Calculations on orthorhombic CN4Si2 (Aea2) (+1% uniaxial strain along [010]) with GFN1-xTB (tight binding) (remark: doubtful) yield a hole mass (harmonic mean over directions) of 2.699 m_e.
With DFT (LDA), we obtain for orthorhombic Sc-Ni-Al compound ScNiAl2 (Cmcm) (+3.6% uniaxial strain along [100]) a computed band gap of 0.00 eV.